First-principles data

We ran r²SCAN+rVV10 on a surface Ni atom (bonded to 6 Al and 4 Ni, and to Cl of the adsorbate; 0.2 Å below the adsorbate-free surface's top heavy atom; one of 2 alike) beside reacted GeCl4 (split into Cl3Ge (on Al and Ni) and Cl (on Al and Ni)) on clean NiAl(110) (θ = 1.08 nm⁻²) (remark: other products may be lower) and found that its shortest Ni–Al bond length is 2.38 Å, its longest Ni-Al bond distance is 2.60 Å, its shortest Ni-Ni bond distance is 2.75 Å, its longest Ni–Ni bond length is 2.88 Å and its surface–adsorbate Ni–Cl bond length is 2.49 Å.